{"formula": "quartz (SiO2)", "sg": "P3_221", "case": "Fe at the Si position, charge +1, spin 3/2, about C2 symmetry, nucleus: Fe with 4 O at 1.69 Å, part of the defect and with the most spin", "xc": "HSE06", "remark": "transition-metal guests' couplings missed their lab check; the orbital term is left out, and may be large", "isotropic ⁵⁷Fe hyperfine coupling a [MHz]": -13.7, "axial ⁵⁷Fe hyperfine coupling b (A∥ = a + 2b) [MHz]": -3.68}
{"formula": "oxidation of the Si-Si linkage in SiH2(OH)-SiH(SiH3)2 (a molecular model of silicon) in aqueous media with H2O2 as the oxidant", "case": "3 additional explicit water molecules, 1 M etchant, stepwise oxidation", "xc": "PBE0-D3(BJ)/SMD//B3LYP-D4", "remark": "this method missed its lab check", "Gibbs energy barrier at 25 °C (largest rise from the reactants or any minimum reached first) [kJ/mol]": 74.6, "log10 of the Eyring rate per bond in s⁻¹ (25 °C, 1 mol/L of etchant)": -0.3}
{"formula": "hexagonal La2O3", "case": "H at an interstitial site, total spin moment of 0 μB in the +1 charge state and 1 μB in the 0 charge state", "xc": "r2SCAN", "remark": "one charge is never the lowest (negative U); the host also self-traps holes; such values missed their lab check", "emission width at 0 K (hole capture at charge 0) [eV]": 0.46}
{"formula": "gaseous TaF4(OiPr)⁺", "case": "doublet, cation of: tetrafluoro(isopropoxo)tantalum", "xc": "ωB97X-D3(BJ)", "highest Hirshfeld spin population on one F atom": 0.01, "Hirshfeld spin population on the isopropoxo ligand": 0.96}
{"formula": "zinc blende ZnO doped with 50% Mg on the cation sites", "case": "cell and ions relaxed to zero stress, single Zn24Mg24O48 SQS cell", "xc": "PBEsol", "remark": "not checked against measurements", "energy relative to the wurtzite phase [meV per formula unit]": 32.1}
{"formula": "the first transition state in the aqueous cleavage of the Hf-O bond of Hf(OH)3-OY(OH)2(H2O) (a cluster model of doped or mixed HfO2) by HF", "case": "3 further explicit waters, etchant at 1 mol/L, a path on which the metal first binds the new group; at this point: Hf-F forms", "xc": "B3LYP-D4/C-PCM", "Hf-O distance (bond to the leaving group) [Å]": 2.145, "magnitude of the imaginary frequency [cm-1]": 70, "Hf-F distance (forming bond) [Å]": 3.057, "angle between the forming bond and the bond to the leaving group [degrees]": 75}
{"formula": "hydroxyl-terminated MgO(111) with 13.1 bridging OH groups per square nanometer", "case": "Cl atom (bonded to Ti; accepting an H bond from O; one of 4 alike) of intact adsorbed TiCl4, at a coverage of 1.09/nm²", "xc": "PBEsol ΔSCF on r2SCAN+rVV10 geometries", "remark": "its lab check passed, but had no case like this; a bond of the surface opens", "core-level Cl 2p3/2 binding energy (from the vacuum level of the adsorbate-free surface, calibrated to one measured line) [eV]": 201.07}
{"formula": "Ru adatom on freestanding 1H-MoS2 (monolayer) with one Mo atom substituted by Re", "xc": "rev-vdW-DF2 on r2SCAN+rVV10 geometries", "remark": "the same calculation in r2SCAN+rVV10 missed its lab check", "binding energy (at its deepest site, against the free atom, positive if bound) [eV]": 4.11, "energy relative to the free atom (at the transition state for passing through) [eV]": -1.09, "energy relative to an adatom on the pristine sheet (at its deepest site) [eV]": -0.91, "energy relative to an adatom on the pristine sheet (at the transition state for passing through) [eV]": 2.10}